First-principles data

## Sn2Si2CGe3 [Pmm2]
HISS results
density of states within about 0.2 eV of the Fermi energy: 0.024 states/eV per atom

## RuCuP [F-43m, #216], at the lattice parameters of RuPdP
SOGGA results
density of states within about 0.2 eV of the Fermi energy: 0.512 states/eV per atom
average band velocity magnitude at EF: 5.957 10⁵ m/s